Computed values

- CHF2Cl → CHFCl + F (gas phase): CCSD(T)//ωB97X-D3(BJ) (remark: not checked against measurements) 0 K bond dissociation energy 5.04 eV
- SiOF(OH) → SiF(OH) + O (gas phase): r²SCAN-D4//ωB97X-D3(BJ) (remark: not checked against measurements) 0 K bond dissociation energy 5.65 eV
- AsBr2 → AsBr + Br (gas phase): ωB97M-V//ωB97X-D3(BJ) (remark: not checked against measurements) 0 K bond dissociation energy 2.52 eV
- the gas-phase dissociation OsOF2 → OsF2 + O: B2GP-PLYP-D3(BJ)//ωB97X-D3(BJ) (remark: not checked against measurements) 0 K bond dissociation energy 5.82 eV
- removal of CO from gaseous Cr(CO)5 to leave Cr(CO)4: PBE0-D3(BJ)//ωB97X-D3(BJ) (remark: not checked against measurements) 0 K bond dissociation energy 1.78 eV
- the gas-phase dissociation IrCl2Br → IrCl2 + Br: B2GP-PLYP-D3(BJ)//ωB97X-D3(BJ) (remark: not checked against measurements) 0 K bond dissociation energy 2.11 eV
- SiCl3I → SiCl2I + Cl (gas phase): CCSD(T)//ωB97X-D3(BJ) (remark: not checked against measurements) 0 K bond dissociation energy 4.53 eV
- gas-phase dissociation IrCp(cod) → IrCp + cod, cod: 1,5-cyclooctadiene: r²SCAN-D4//ωB97X-D3(BJ) (remark: not checked against measurements) 0 K bond dissociation energy 5.27 eV